Relaxed structures from a DFT study of Al on Hf's site next to N on O's site in HfZrO4 (Pc); polar orthorhombic phase, Hf and Zr in alternate (001) planes, at a 3-fold site of O

They can include metastable forms, forms that only their symmetry keeps from distorting, and reference structures, such as a clean host or a free molecule. Many lattices were held, and may come from another functional. Learned potentials proposed many of the starting structures, and made any amorphous part.

A supercell with the defect (1 Al, 15 Hf, 1 N, 63 O and 16 Zr atoms, charge +1, net moment 1 μB), relaxed in r2SCAN:
96
Lattice="10.5309 0 -0.0159 -0.0154 5.0511 10.1562 5.2654 -10.1022 -0.008" pbc="T T T"
Hf 5.444 -8.939 0.008
Hf 8.087 -6.22 0.022
Hf 5.448 -3.871 0.027
Hf 2.82 -1.175 -0.005
Hf 8.069 -1.175 -0.004
O 11.963 -5.227 1.232
O 4.067 0.19 1.232
O 6.703 -5.25 1.298
O 4.057 -4.884 1.254
O 9.329 -4.834 1.257
O 1.416 -0.206 1.264
O 6.684 -0.21 1.286
O 9.305 0.186 1.26
O 11.265 -7.928 1.704
O 5.944 -7.936 1.815
O 8.654 -7.229 1.839
O 13.84 -7.237 1.793
O 5.965 -2.89 1.84
O 11.232 -2.871 1.769
O 3.355 -2.182 1.771
O 8.581 -2.178 1.801
Zr 10.46 -6.218 2.44
Zr 5.089 -6.244 2.526
Zr 13.011 -3.832 2.516
Zr 10.364 -1.193 2.529
Zr 7.721 1.144 2.497
Zr 2.477 1.168 2.522
Zr 7.741 -3.877 2.555
Zr 5.097 -1.135 2.592
O 3.716 0.077 3.725
O 6.436 -5.235 3.849
O 11.757 -5.191 3.79
O 9.127 -5.107 3.832
O 3.86 -4.828 3.819
O 1.143 -0.162 3.836
O 9.062 0.19 3.82
O 6.433 -0.108 3.937
O 12.212 -7.708 4.25
O 7.245 -7.883 4.347
N 10.791 -7.687 4.262
O 14.97 -7.277 4.325
O 12.422 -2.837 4.331
O 9.76 -2.255 4.307
O 7.184 -2.879 4.376
O 4.536 -2.19 4.372
Hf 13.374 -6.111 5.086
Hf 10.692 -3.888 5.068
Hf 5.423 -3.835 5.08
Hf 2.792 -1.161 5.073
Hf 8.065 -1.174 5.075
Hf 10.7 1.188 5.071
Hf 7.925 -6.161 5.153
Al 5.573 0.886 5.438
O 11.937 -5.242 6.328
O 9.301 -4.865 6.331
O 14.574 -4.845 6.327
O 11.981 -0.152 6.332
O 4.141 0.158 6.27
O 9.35 0.19 6.329
O 6.658 -5.203 6.374
O 6.724 -0.211 6.395
O 3.38 2.849 6.785
O 5.952 -2.882 6.906
O 11.215 -2.877 6.85
O 3.317 -2.155 6.911
O 8.591 -2.157 6.881
O 5.976 2.103 6.871
O 0.722 2.223 6.85
O 8.587 2.888 6.854
Zr 10.385 -6.282 7.589
Zr 15.623 -6.23 7.627
Zr 7.752 -3.832 7.649
Zr 12.992 -3.846 7.617
Zr 10.381 -1.181 7.613
Zr 2.504 1.187 7.604
Zr 5.109 -1.203 7.654
Zr 7.758 1.201 7.653
O 11.749 -5.258 8.888
O 6.479 -5.232 8.9
O 9.117 -4.891 8.869
O 14.375 -4.863 8.887
O 6.488 -0.191 8.939
O 11.755 -0.184 8.877
O 3.845 0.177 8.879
O 9.128 0.177 8.902
O 12.423 -2.86 9.398
O 9.786 -2.207 9.413
O 1.891 2.208 9.393
O 7.162 2.194 9.445
O 4.522 2.826 9.393
O 9.776 2.85 9.41
O 7.172 -2.861 9.469
O 4.529 -2.2 9.459
Hf 10.682 -3.895 10.115
Hf 13.329 -1.184 10.128
Hf 10.703 1.181 10.124

A supercell with the defect (1 Al, 15 Hf, 1 N, 63 O and 16 Zr atoms, charge +1, net moment 1 μB), relaxed in HSE06:
96
Lattice="10.5309 0 -0.0159 -0.0154 5.0511 10.1562 5.2654 -10.1022 -0.008" pbc="T T T"
Hf 5.442 -8.932 0.016
Hf 8.084 -6.225 0.032
Hf 13.344 -6.24 -0.02
Hf 5.447 -3.862 0.038
Hf 2.818 -1.178 0.003
Hf 8.066 -1.181 0.004
O 11.972 -5.219 1.241
O 4.076 0.178 1.235
O 6.715 -5.239 1.307
O 4.068 -4.896 1.258
O 9.341 -4.848 1.262
O 1.425 -0.194 1.269
O 6.694 -0.2 1.291
O 9.314 0.175 1.265
O 11.28 -7.914 1.693
O 5.957 -7.918 1.8
O 13.855 -7.253 1.778
O 8.668 -7.247 1.827
O 5.977 -2.877 1.831
O 11.242 -2.857 1.759
O 3.365 -2.198 1.758
O 8.593 -2.194 1.789
Zr 10.462 -6.22 2.444
Zr 5.087 -6.246 2.535
Zr 13.006 -3.828 2.526
Zr 10.359 -1.197 2.537
Zr 7.725 1.143 2.498
Zr 2.47 1.169 2.53
Zr 7.739 -3.876 2.565
Zr 5.093 -1.136 2.6
O 3.697 0.058 3.717
O 11.74 -5.179 3.793
O 9.11 -5.126 3.829
O 3.844 -4.84 3.821
O 1.124 -0.147 3.836
O 9.047 0.175 3.818
O 6.423 -5.224 3.855
O 6.426 -0.107 3.936
O 12.218 -7.699 4.23
O 7.242 -7.872 4.332
N 10.821 -7.691 4.255
O 14.968 -7.284 4.312
O 12.414 -2.824 4.315
O 9.751 -2.268 4.292
O 7.176 -2.872 4.364
O 4.528 -2.201 4.356
Hf 13.378 -6.114 5.1
Hf 10.693 -3.882 5.079
Hf 5.421 -3.827 5.089
Hf 2.792 -1.165 5.082
Hf 8.064 -1.179 5.081
Hf 10.699 1.194 5.082
Hf 7.917 -6.162 5.164
Al 5.58 0.891 5.447
O 11.95 -5.228 6.336
O 9.311 -4.875 6.334
O 14.584 -4.857 6.332
O 11.996 -0.135 6.338
O 4.155 0.147 6.273
O 9.363 0.179 6.334
O 6.666 -5.189 6.383
O 6.739 -0.198 6.402
O 11.228 -2.858 6.838
O 0.734 2.244 6.837
O 3.389 2.84 6.776
O 8.601 2.875 6.846
O 5.964 -2.862 6.894
O 3.331 -2.171 6.897
O 8.604 -2.172 6.871
O 5.989 2.117 6.868
Zr 10.382 -6.283 7.596
Zr 15.622 -6.23 7.638
Zr 12.99 -3.839 7.626
Zr 10.376 -1.183 7.623
Zr 2.5 1.198 7.615
Zr 7.748 -3.828 7.656
Zr 5.107 -1.2 7.661
Zr 7.755 1.206 7.662
O 6.463 -5.218 8.903
O 11.733 -5.246 8.89
O 9.101 -4.901 8.87
O 14.359 -4.875 8.888
O 6.472 -0.178 8.943
O 11.738 -0.17 8.881
O 3.827 0.164 8.877
O 9.111 0.165 8.904
O 12.413 -2.846 9.381
O 4.517 -2.211 9.441
O 9.776 -2.217 9.4
O 1.88 2.22 9.379
O 7.153 2.205 9.433
O 4.512 2.816 9.378
O 9.767 2.839 9.396
O 7.161 -2.848 9.453
Hf 10.679 -3.889 10.123
Hf 10.699 1.186 10.133

A supercell with the defect (1 Al, 15 Hf, 1 N, 63 O and 16 Zr atoms, charge +1, net moment 1 μB), relaxed in PBEsol:
96
Lattice="10.5309 0 -0.0159 -0.0154 5.0511 10.1562 5.2654 -10.1022 -0.008" pbc="T T T"
Hf 5.446 -8.94 0.008
Hf 8.088 -6.219 0.022
Hf 5.447 -3.873 0.025
Hf 2.819 -1.177 -0.004
Hf 8.069 -1.179 -0.009
O 11.961 -5.228 1.239
O 4.066 0.189 1.243
O 6.699 -5.251 1.304
O 4.053 -4.884 1.263
O 9.325 -4.834 1.264
O 1.416 -0.205 1.272
O 6.681 -0.212 1.284
O 9.304 0.184 1.265
O 11.272 -7.927 1.701
O 5.951 -7.934 1.815
O 8.658 -7.233 1.838
O 13.848 -7.243 1.789
O 5.969 -2.888 1.838
O 11.234 -2.869 1.768
O 3.357 -2.182 1.778
O 8.585 -2.18 1.801
Zr 10.46 -6.218 2.442
Zr 5.085 -6.244 2.527
Zr 13.006 -3.835 2.515
Zr 10.363 -1.192 2.526
Zr 7.723 1.135 2.489
Zr 2.479 1.167 2.524
Zr 7.739 -3.879 2.553
Zr 5.098 -1.135 2.589
O 3.731 0.091 3.742
O 11.756 -5.19 3.793
O 9.127 -5.105 3.836
O 3.861 -4.822 3.823
O 1.151 -0.166 3.838
O 9.071 0.195 3.82
O 6.435 -5.236 3.852
O 6.448 -0.113 3.924
N 10.815 -7.682 4.242
O 12.219 -7.7 4.228
O 7.244 -7.886 4.346
O 14.971 -7.271 4.323
O 12.424 -2.843 4.328
O 9.763 -2.249 4.303
O 7.187 -2.883 4.372
O 4.54 -2.18 4.372
Hf 13.378 -6.106 5.087
Hf 10.69 -3.888 5.067
Hf 5.424 -3.833 5.08
Hf 2.788 -1.162 5.072
Hf 8.066 -1.171 5.07
Hf 10.702 1.189 5.068
Hf 7.923 -6.16 5.156
Al 5.546 0.884 5.42
O 11.935 -5.239 6.335
O 9.298 -4.867 6.34
O 14.573 -4.845 6.335
O 11.971 -0.155 6.339
O 4.12 0.16 6.291
O 9.341 0.192 6.333
O 6.655 -5.201 6.382
O 6.709 -0.216 6.394
O 3.376 2.847 6.79
O 5.953 -2.881 6.908
O 11.214 -2.874 6.85
O 3.317 -2.16 6.908
O 8.591 -2.159 6.878
O 5.973 2.11 6.866
O 0.722 2.224 6.851
O 8.588 2.885 6.855
Zr 10.379 -6.28 7.588
Zr 15.618 -6.23 7.627
Zr 7.748 -3.832 7.65
Zr 12.987 -3.849 7.615
Zr 10.373 -1.179 7.609
Zr 2.496 1.183 7.606
Zr 7.747 1.197 7.644
Zr 5.101 -1.203 7.654
O 11.745 -5.26 8.887
O 6.477 -5.235 8.904
O 9.113 -4.891 8.876
O 14.372 -4.864 8.889
O 6.484 -0.194 8.939
O 11.751 -0.187 8.881
O 3.841 0.177 8.887
O 9.123 0.178 8.902
O 12.422 -2.865 9.395
O 9.785 -2.204 9.408
O 1.891 2.203 9.393
O 7.161 2.188 9.436
O 4.522 2.829 9.393
O 9.778 2.852 9.408
O 7.172 -2.864 9.466
O 4.528 -2.2 9.454
Hf 10.681 -3.896 10.112
Hf 13.329 -1.188 10.129
Hf 10.7 1.178 10.123

A supercell with the defect (1 Al, 15 Hf, 1 N, 63 O and 16 Zr atoms, charge +1, net moment 1 μB), relaxed in RPBE:
96
Lattice="10.5309 0 -0.0159 -0.0154 5.0511 10.1562 5.2654 -10.1022 -0.008" pbc="T T T"
Hf 5.45 -8.942 0
Hf 8.089 -6.219 0.011
Hf 5.45 -3.878 0.015
O 11.951 -5.236 1.227
O 4.054 0.202 1.238
O 6.688 -5.264 1.291
O 4.041 -4.87 1.256
O 9.314 -4.823 1.257
O 1.405 -0.218 1.263
O 6.668 -0.225 1.276
O 9.291 0.198 1.256
O 11.256 -7.939 1.715
O 5.939 -7.952 1.84
O 13.827 -7.225 1.818
O 11.221 -2.882 1.79
O 3.342 -2.162 1.804
O 8.57 -2.167 1.824
O 8.641 -7.219 1.863
O 5.956 -2.902 1.859
Zr 10.455 -6.221 2.435
Zr 5.087 -6.246 2.516
Zr 7.739 -3.885 2.546
Zr 13.008 -3.836 2.506
Zr 10.361 -1.188 2.517
Zr 7.716 1.136 2.484
Zr 2.487 1.161 2.519
Zr 5.1 -1.134 2.579
O 6.449 -5.256 3.837
O 11.769 -5.206 3.78
O 9.144 -5.09 3.829
O 3.874 -4.811 3.811
O 1.17 -0.183 3.826
O 3.765 0.124 3.753
O 9.079 0.215 3.811
O 6.453 -0.12 3.911
N 10.774 -7.671 4.262
O 12.198 -7.726 4.275
O 14.984 -7.259 4.34
O 9.783 -2.226 4.323
O 7.264 -7.909 4.368
O 7.209 -2.906 4.391
O 12.446 -2.864 4.354
O 4.562 -2.162 4.393
Hf 7.936 -6.167 5.143
Hf 13.373 -6.106 5.074
Hf 10.691 -3.89 5.058
Hf 5.426 -3.84 5.071
Hf 2.793 -1.158 5.063
Hf 8.065 -1.169 5.06
Hf 10.705 1.185 5.059
Al 5.528 0.875 5.395
O 11.921 -5.254 6.325
O 9.29 -4.859 6.332
O 14.56 -4.832 6.326
O 11.955 -0.172 6.328
O 4.105 0.175 6.286
O 9.322 0.205 6.322
O 6.646 -5.221 6.367
O 6.686 -0.227 6.373
O 3.366 2.856 6.808
O 5.938 -2.901 6.931
O 11.197 -2.89 6.874
O 3.301 -2.142 6.933
O 8.574 -2.144 6.899
O 5.952 2.092 6.88
O 0.706 2.202 6.875
O 8.57 2.896 6.871
Zr 10.385 -6.284 7.582
Zr 15.616 -6.23 7.617
Zr 12.985 -3.85 7.606
Zr 7.749 -3.84 7.636
Zr 5.102 -1.202 7.644
Zr 10.371 -1.174 7.599
Zr 2.499 1.175 7.593
Zr 7.74 1.192 7.629
O 6.491 -5.251 8.89
O 11.76 -5.275 8.876
O 9.126 -4.878 8.864
O 14.386 -4.848 8.877
O 6.5 -0.211 8.922
O 11.766 -0.203 8.867
O 3.858 0.194 8.878
O 9.136 0.195 8.888
O 12.445 -2.886 9.416
O 9.807 -2.182 9.429
O 1.913 2.183 9.411
O 4.543 2.849 9.417
O 9.799 2.874 9.43
O 7.195 -2.886 9.485
O 4.552 -2.178 9.48
O 7.18 2.17 9.451
Hf 10.683 -3.898 10.102
Hf 13.33 -1.185 10.122
Hf 10.703 1.176 10.115
Hf 2.804 3.876 10.144
Hf 8.054 3.874 10.14
